Computed values

1. Co2PdNi (I-4m2): EAM (force field) elastic modulus C$_{44}$ 86.12 GPa, Voigt-Reuss-Hill Poisson ratio ν$_{VRH}$ 0.350, longitudinal sound velocity v$_{l}$ (polycrystalline) 4.996 km/s, v$_{t}$ (polycrystal) 2.401 km/s, Debye temperature Θ$_{D}$ from the average sound velocity 349.2 K
2. LaAgOSe (P4/nmm, #129): vdW-DF2 hole eff. mass (directional harmonic avg.) 0.519 m_e
3. Pd$_{4}$CuIn (C2/m, #12), neutral copper-on-palladium antisite (next to 2 Cu, 3 In and 7 Pd), 36-atom cell: DFT-LDA average DOS within approximately ±0.4 eV of the Fermi level 0.504 states/eV per atom
4. V$_{2}$ZnN (R$\bar{3}$m, #166), (11$\bar{2}$0) face, 4.3 Å film: r2SCAN meta-GGA average DOS within approximately ±0.2 eV of the Fermi level 0.636 states/eV per atom
5. SrTa2O6 (Pnma): N12 calculated largest gap near E$_{F}$ 3.309 eV, calculated HOMO-LUMO energy gap ΔE$_{HL}$ 3.309 eV; vs expt.: band gap = 4.4 eV (orthorhombic)
6. Nb$_{5}$WMn$_{4}$ (P4/mmm, #123), (110) face, 8.7 Å film: r2SCAN meta-GGA calculated E$_{gap}$ 0.00 eV
7. Ti$_{12}$Sn$_{3}$Pb (Imm2, #44): DFT (PBEsol) compression modulus 124 GPa
8. Cd5HgSe3Te3 (P3m1): HSEsol calculated largest gap near E$_{F}$ 0.533 eV, calculated HOMO-LUMO energy gap ΔE$_{HL}$ 0.533 eV
9. In$_{4}$B$_{4}$P$_{2}$Sb$_{5}$As (Fmm2, #42): MS-PBEl average DOS within approximately ±0.4 eV of the Fermi level 0.096 states/eV per atom
10. C40 titanium disilicide, (0001) face, 10.9 Å film: DFT-LDA γ$_{surf}$ 2.09 J/m²
11. MgCr$_{3}$VS$_{8}$ (R3m, #160), tin atom occupying a chromium lattice site, 1 in 6: HSE06 hybrid DFT (remark: doubtful: it includes the strain energy of another functional's geometry) substitution energy 0.78 eV
12. Nb$_{3}$VCr$_{2}$Co$_{2}$ (I4mm, #107): r2SCAN meta-GGA (remark: doubtful: a missing or small moment may come from starting with too little spin, or none) average DOS within approximately ±0.4 eV of the Fermi level 0.964 states/eV per atom, shear modulus (VRH average) 57.87 GPa, E$_{VRH}$ 159.6 GPa, E$_{mix}$ (ref. V$_{2}$CrCo and Nb$_{2}$CrCo, both P4/mmm) 45.41 meV/atom
13. Al$_{2}$GaS$_{3}$ (C2/m, #12): r2SCAN meta-GGA (remark: doubtful: it includes the strain energy of another functional's geometry) E$_{mix}$ (ref. GaS and AlS, both C2/m) -10.73 meV/atom
14. scandium(III) telluride (P$\bar{1}$, #2), neutral tellurium vacancy (5-fold site), 30-atom cell: DFT-LDA (remark: doubtful: the moment doesn't fit the electron count, so bands are partly filled on this k-mesh) calculated largest gap near E$_{F}$ 0.525 eV, calculated HOMO-LUMO energy gap ΔE$_{HL}$ 0.000 eV
15. sudovikovite (platinum diselenide), cadmium atom occupying a platinum lattice site, 1 in 9: SevenNet-l3i5 (machine-learned potential) (remark: doubtful: it includes the strain energy of another functional's geometry) substitution energy 0.66 eV
16. Y$_{2}$Pd$_{5}$Cu$_{5}$ (Pmmm, #47), strontium atom occupying an yttrium lattice site (18-fold site), 1 in 4: r²SCAN+SOC average DOS within approximately ±0.4 eV of the Fermi level 0.303 states/eV per atom
17. PbCdSnTe3 (Imm2), (010) surface, 6.3 Å film: DFT-LDA ionization energy 4.61 eV
18. Hf$_{5}$ZrO$_{6}$ (P$\bar{6}$, #174): optB86b-vdW (remark: doubtful: it includes the strain energy of another functional's geometry) formation energy from the elements -2.86 eV per atom
19. Ru2Co3Ni2 (Cm), (010) surface, 7.1 Å film: r2SCAN meta-GGA calculated E$_{gap}$ 0.00 eV
20. Nb$_{14}$MoIn (P4/mmm, #123), neutral interstitial hydrogen atom, 32-atom cell: HSE06 hybrid DFT average DOS within approximately ±0.4 eV of the Fermi level 0.823 states/eV per atom
21. Ti$_{3}$CuZn$_{2}$CdSi$_{2}$ (Amm2, #38): SG4 average DOS within approximately ±0.4 eV of the Fermi level 0.767 states/eV per atom
22. Ta$_{2}$Mn$_{3}$Ge (R$\bar{3}$m, #166), neutral manganese vacancy, 24-atom cell: r²SCAN+rVV10 average DOS within approximately ±0.4 eV of the Fermi level 0.772 states/eV per atom, degree of spin polarisation around E$_{F}$ 4.19 %, net μ$_{spin}$ per cell 16.87 Bohr magnetons, maximum local spin moment 2.398 Bohr magnetons
23. NbW2Mo4 (Fmmm), (110) surface, 3.9 Å film: DFT (PBEsol) γ$_{surf}$ 3.33 J/m²
24. aluminum oxide (C2/c, #15), (010) face, 11.5 Å film: HSE06 hybrid DFT calculated E$_{gap}$ 5.30 eV; vs expt.: bulk Al2O3 (α, R-3c): band gap = 8.8 eV (300 K)